formula, case, method, remark, net spin on the atom (in its Voronoi cell) [electrons]
c-Si, "Re interstitial, charge 0, spin 1/2, about D2 symmetry, nucleus: Si with 4 Si at 2.32 to 2.39 Å and 1 Re at 2.45 Å, 2.45 Å from the atom with the most spin, mean of 4 alike", r2SCAN on HSE06 geometries, sensitive to the k-mesh, 0.081